formula & space group & functional & result \\
\hline
lead zirconate titanate 50/50 & Cc, No. 9 & DFT-r2SCAN & electron density of states mass 3.5 m_e; effective density of conduction states at 300 K 1.6e+20 per cm³; distance to the next conduction band 0.00 eV; hole mass 0.78 m_e; hole density of states mass 0.93 m_e; effective density of valence states at 300 K 2.2e+19 per cm³ \\
Hg$_2$MnCl$_6$ & C2/m, No. 12 & r2SCAN+U+rVV10 shifted to the HSE06 gap & refractive index at 589 nm (at 38° from c) 1.98; refractive index at 589 nm (along b) 2.04; refractive index at 589 nm (at 49° from a) 2.05 \\
Co$_5$IrPt$_6$ & Immm, No. 71 & DFT-r2SCAN & states at the Fermi level per eV per atom of its element (Co 3d) 0.69; states at the Fermi level per eV per atom of its element (Ir 5d) 0.80; states at the Fermi level per eV per atom of its element (Pt 5d) 0.29 \\
Hf$_2$MoZn$_2$ & Cmmm, No. 65 & DFT-r2SCAN & mean interband ε2 from 800 to 2500 nm 29 \\